{"compound": "(101)-oriented alpha-cristobalite SiO2 with 4.9 Q3 Si-OH surface sites per nm²", "system": "band of the rock of CH3 bonded to O (2 modes per cell) at the reacting site after the step O-H* + Hf(MeCp)2Me(OMe) → O-Hf(MeCp)Me(OMe)* + MeCpH, 1.6 nm² surface cell", "method": "PBEsol", "remark": "not checked against measurements; the product may have lower forms; rough, from few k-points", "infrared intensity (per cell, summed over both in-plane directions) [km/mol]": 200}
{"compound": "adsorbate-free Si(001)-(2x1)", "system": "band of the antisymmetric Sn-H stretch of SnH2 bonded to Ge (one mode per cell) at the reacting site after the step SnH4(g) → SnH3* + H* (at neighbouring atoms of two dimers in one row (bare Si and bare Ge)), 2.4 nm² surface cell", "method": "rev-vdW-DF2", "remark": "not checked against measurements; the product may have lower forms", "infrared intensity (per cell, field normal to the surface) [km/mol]": 3.0}